transition-state theory on optB88-vdW//r2SCAN+rVV10 gives the reaction aniline → NHPh* + H* (by N-H scission, opening one of the surface's Si-O bonds) on (101) surface of α-cristobalite SiO₂ with an areal chlorine density of 4.9 nm⁻² (1.63 nm² periodic slab, gas held at 10 Pa) (remark: r2SCAN+rVV10 missed its lab check on sticking probabilities; with estimated vibrations) a log10 of the rate constant from the adsorbed state in s⁻¹ at 250 °C of -5.5.

transition-state theory on ωB97M-V//r2SCAN+rVV10 gives the reaction BuCCH → C6H10* (in which the surface's Si-N bond parts; BuCCH = 1-hexyne) on amorphous Si₃N₄ with 4.3×10¹⁴ cm⁻² NH₂ and 4.3×10¹⁴ cm⁻² NH (1.16 nm² periodic slab, gas held at 10 Pa) (remark: r2SCAN+rVV10 missed its lab check on sticking probabilities; its edge-sharing tetrahedra may be unusually reactive; one patch of a glass that a learned potential made; the slab has a lower form; with estimated vibrations) a log10 of the rate constant from the adsorbed state in s⁻¹ at 250 °C of -11.4.

transition-state theory on rev-vdW-DF2//r2SCAN+rVV10 predicts that the reaction Ru(EtCp)(dmpd) → C14H19Ru* + H* (by C-H scission; Ru(EtCp)(dmpd) = (2,4-dimethylpentadienyl)(ethylcyclopentadienyl)ruthenium) at a full inhibitor layer of butylphosphonic acid (bound by BuPO3H2 → PC4H10O3* + ½ H2; 5.7 per nm²) on bare Ru(0001) (1.57 nm² cell, gas at 10 Pa) (remark: not checked against measurements; a surface atom is drawn up, over an unknown barrier; from a constrained structure, not a true saddle; the reference layer relaxed to a lower form; with estimated vibrations) has a log10 of the rate constant from the adsorbed state in s⁻¹ at 250 °C of -59.6.

transition-state theory on optB88-vdW//r2SCAN+rVV10 predicts that the reaction [C2H6N]* + AlMe2(OiPr) → Me* + [C2H6N]AlMe(OiPr) (AlMe2(OiPr) = isopropoxodimethylaluminium) at a full inhibitor layer of bis(dimethylamino)dimethylsilane (bound by SiMe2(NMe2)2 → SiC4H12N* + C2H6N*; 1.3 per nm²) on bare W(110) slab (1.48 nm² periodic slab, gas held at 10 Pa) (remark: not checked against measurements; from a constrained structure, not a true saddle; the top may be a constrained point on the way into the layer; with estimated vibrations) has a log10 of the rate constant from the adsorbed state in s⁻¹ at 250 °C of -0.8.

transition-state theory on optB88-vdW//r2SCAN+rVV10 gives the reaction Mo(CO)6 → Mo(CO)5* + CO at a full inhibitor layer of 2,2,6,6-tetramethyl-3,5-heptanedione (enol) (bound by Hthd + OH* → C11H19O2* + H2O; 1.8 per nm²) on non-crystalline Al₂O₃ with 7.2 surface OH groups per square nanometer (1.11 nm² periodic slab, gas held at 10 Pa) (remark: not checked against measurements; a structure isn't fully relaxed; from a constrained structure, not a true saddle; one patch of a glass that a learned potential made; the slab has a lower form; with estimated vibrations) a log10 of the rate constant from the adsorbed state in s⁻¹ at 250 °C of -34.1.

transition-state theory on HSE06-D3(BJ)//r2SCAN+rVV10 gives the reaction O-H* + Hf(MeCp)2Me(OMe) → O-Hf(MeCp)2(OMe)* + CH4 (Hf(MeCp)2Me(OMe) = methoxo(methyl)bis(methylcyclopentadienyl)hafnium) at a full inhibitor layer of (dimethylamino)trimethylsilane (bound by SiMe3(NMe2) + H* → SiC3H9* + C2H7N; 2.5 per nm²) on amorphous HfO2 with 6.7 OH per nm² (1.19 nm² cell, gas at 10 Pa) (remark: not checked against measurements; a spectator ligand has slipped on or left its metal; one patch of a glass that a learned potential made; with estimated vibrations) a log10 of the rate constant from the adsorbed state in s⁻¹ at 250 °C of -15.1.